Simulation summary

Calculations on an osmium atom occupying a silicon lattice site in 4H-carborundum (4H polytype, charge +1, spin 1/2, on the quasi-cubic site of Si, about Cs symmetry, nucleus: Os with 4 C at 1.95 to 1.98 Å, part of the defect and with the most spin) with DD-PBE0 on HSE06 geometries yield a ∫(ρ↑ − ρ↓) dV over the atom's Voronoi cell of 0.631 electrons.